First-principles data

formula; case; theory; remark; lg of the substrate-to-substrate uptake rate ratio, Cu(111) divided by SiO₂, T = 250 °C
clean (111) surface of copper in comparison with amorphous SiO₂ bearing 4.1 OH per square nanometer; "initial uptake of TaCl5 after the inhibitor (dimethylamino)trimethylsilane (100 Pa; a layer with a one-molecule gap in each cell wherever it stays), precursor at 10 Pa"; transition-state theory on r²SCAN+rVV10 (no better than guessing on published processes); "this method missed its lab check on sticking probabilities; first steps on ideal surfaces, not a film's selectivity; one patch of a glass that a learned potential made; the slab has a lower form; this approach missed its lab check on selectivity"; 4.4